hexagonal gallium nitride, complex of substitutional O on the N site and a Ga vacancy defect, charge 0, spin 1, about Cs symmetry, nucleus: Ga with 4 N at 1.87 to 1.99 Å, 3.3 Å from the atom with the most spin, mean of 2 alike / DD-PBE0 on HSE06 geometries (remark: the ground state is unsure) / ⁶⁹Ga nuclear quadrupole coupling eQV_zz/h -23.6 MHz / net unpaired spin inside the atomic Voronoi polyhedron -0.002 electrons